First-principles data

DFT-HSE06 gives the monoclinic Al₃Pt₂La₂Mg (010) surface (Cm, monoclinic) (10.8 Å slab) a vacuum work function of 3.78 eV.
DFT-HSE06 predicts that the monoclinic CdNa₆Ge₂ (010) surface (C2/m, monoclinic) (5.2 Å slab) has a vacuum work function of 2.38 eV.
DFT-PBEsol predicts that the cubic ZnCuPtTa (110) surface (F-43m, cubic) (17.4 Å slab) has a vacuum work function of 4.76 eV.
r2SCAN-L gives the orthorhombic Al₄Ni₂Ru₃Nb (010) surface (Amm2, orthorhombic) (4.2 Å slab) a vacuum work function of 4.70 eV.
DFT-r2SCAN predicts that a slab cut parallel to the (110) plane of GaIrRuCr (t ≈ 10 Å, outermost Cr atoms replaced with Mo) has a vacuum work function of 4.84 eV.
r2SCAN+SOC gives the (100) surface of HfGaAl (P4/nmm) (9.6 Å film) a vacuum work function of 4.25 eV.
DFT-PBEsol predicts that the hexagonal AgCa₂ (10-10) surface (P-62m, hexagonal) (7.1 Å slab) has a vacuum work function of 2.79 eV.
optB88-vdW predicts that a slab cut parallel to the (101) plane of Ru₃TaGe₂ (ca. 11 Å thick, in the ordered crystal's own setting) has a vacuum work function of 4.85 eV.
DFT-HSE06 predicts that the trigonal BiIn₃Au₃Sb₂ (11-20) surface (P3m1, trigonal) (6.9 Å slab) (remark: doubtful) has a vacuum work function of 4.31 eV.
DFT-r2SCAN predicts that a slab cut parallel to the (100) plane of Cu₅Pd₇ (film thickness ca. 7 Å, Miller–Bravais indices {10-10} in the hexagonal parent, Zn substitution at the outermost Cu positions) has a vacuum work function of 4.92 eV.
optB86b-vdW predicts that the (100) surface of USi2 (I41/amd) (5.8 Å film) has a vacuum work function of 3.89 eV. In the lab, USi2 (phase not stated) shows a work function of 3 eV (thermionic emission).
DFT-HSE06 predicts that the monoclinic Zr₂Hf₄CN₅ (010) surface (C2/m, monoclinic) (4.8 Å slab) has a vacuum work function of 3.19 eV.
DFT-PBEsol predicts that the rhombohedral Cu₅Co₂ (11-20) surface (R-3m, rhombohedral) (6.2 Å slab) has a vacuum work function of 4.52 eV.
DFT-r2SCAN gives a slab cut parallel to the (0001) plane of Sn₂Sc₆O (thickness ≈ 10 Å, indices referred to the ordered cell, Al substituted for the outermost Sc) a vacuum work function of 4.01 eV.
DFT-r2SCAN predicts that the cubic MoW₂Ta (110) surface (F-43m, cubic) (9.0 Å slab) has a vacuum work function of 4.70 eV.
DFT-r2SCAN predicts that a substitutional Cl impurity at the S site (site 2 of 4) in a sheet of ZrHf₄S₈Te₂ (substitution level 1/24) has a vacuum work function of 4.93 eV.